Simulation summary

r²SCAN + Landauer transport predicts that Ta solute at a symmetric Σ11 (332)/[1-10] tilt boundary in BCC Mo (replacing Mo, 4.3 solute atoms per nm²) (remark: this method missed its lab check on pure metals' clean boundaries; may not be converged) has an additional specific resistance due to the solute of -0.026 fΩ m², an AR of 0.888 fΩ m², a 1 − T̄ (T̄ = mean electron transmission probability) of 51.7 % and a Landauer conductance per unit area of 0.5817 ×10¹⁵ S/m².